DFT results

We ran r2SCAN+rVV10 on NiC$_{4}$O$_{4}$ (Pa$\bar{3}$) and found that its rigidity modulus is 5 GPa and its elastic modulus is 14 GPa.
We ran RPBE on the (101) face of ErPdGa (Pnma) (remark: on (101), next to Er and Pd) and found that its RPBE dissociative adsorption energy of O$_{2}$ (adjacent fragments) is -5.99 eV.
We ran DFT (r2SCAN) on the (001) surface of Sr2Rh2Zn (Immm) and found that its work function is 1.97 eV.
In the lab, ZrTe2 (P-3m1) shows a density of 6.38 g/cm³ and a cohesive energy of 4.58 eV per atom (heats of formation). When 1T-ZrTe$_{2}$ (P$\bar{3}$m1) is calculated with r2SCAN+rVV10, the calculated density is 6.20 g cm⁻³, the energy above the lowest-energy combination of other phases is -72 meV atom⁻¹, the E$_{coh}$ is 4.72 eV atom⁻¹ and the DOS at E$_{F}$ is 0.20 per eV per atom.